LDA + Landauer transport run on substitutional Co on Al sites at the Σ3 (111)[1-10] STGB in CsCl-structured RuAl, 1.62 solutes per nm² of boundary (remark: the same calculation in r2SCAN missed its lab check on pure metals' clean boundaries; what a magnetic solute adds depends strongly on the functional; may not be converged) finished: specific resistance of the spin-up channel = 3.58 fΩ m², specific resistance of the spin-down channel = 3.32 fΩ m²
PBEsol + Landauer transport run on Ru-doped Σ5 (210)[001] symmetric tilt grain boundary in fcc Cu, dopant on Cu site, 7.0 dopant atoms/nm² (remark: the same calculation in r2SCAN missed its lab check on pure metals' clean boundaries; what a magnetic solute adds depends strongly on the functional; the functionals differ on the solute's moment; may not be converged) finished: specific resistance of the spin-up channel = 1.17 fΩ m², specific resistance of the spin-down channel = 1.58 fΩ m²